free-standing graphene sheet with a six-atom vacancy (one ring), N substituted at its 6 edge sites and one N₂ molecule on top by r2SCAN+rVV10 → ΔZPE at the permeation transition state relative to the gas phase 0.045 eV
single H₂ molecule on free-standing 1L h-BN with a triangular N-centred four-atom vacancy whose 6 edge atoms are replaced by O by r2SCAN+rVV10 → ΔZPE at the permeation transition state relative to the gas phase 0.107 eV
one Ar atom on free-standing graphene with a divacancy whose 4 rim atoms are replaced by N by r2SCAN+rVV10 → ΔZPE at the permeation transition state relative to the gas phase 0.043 eV